First-principles data

r²SCAN+rVV10 gives the reaction NH3(g) → NH2* + H* (dissociative adsorption; NH2 goes to the B atom and H to the N atom) at two bonded surface atoms (bare B and bare N) on unpassivated clean GaN(101̄0) surface (1.32 nm² cell) (remark: the adsorbed state is at another site) a ZPE correction to the activation barrier, relative to the adsorbed state of -0.14 eV and a ZPE shift of the initial-state adsorption energy (before reaction) of 0.12 eV.

DFT (r2SCAN) gives an Os_Ti center in titanium disilicide (Cmcm, #63) (remark: not checked against measurements) an Os impurity formation energy, referenced to bulk Os and bulk Ti of 2.83 eV.

ωB97X-D3(BJ) gives gaseous Nb(SiMe3)F4⁻ (doublet, anion of: tetrafluoro(trimethylsilyl)niobium) a widest F–Nb–Si angle of 108 deg.

hybrid DFT (HSE06) predicts that Ga on Si's site next to a vacancy of Si in zinc-blende SiGe (F-43m) (an ordered alloy, charge 0, spin 1/2, about C1 symmetry, nucleus: Ge with 3 Si at 2.42 to 2.51 Å, 3.71 Å from the atom with the most spin) (remark: rough, as it's sensitive to the k-mesh; the isotropic part lacks core polarization) has an isotropic ⁷³Ge hyperfine constant of -23.9 MHz and a b(⁷³Ge) (hyperfine tensor with A∥ = a + 2b) of -1.76 MHz.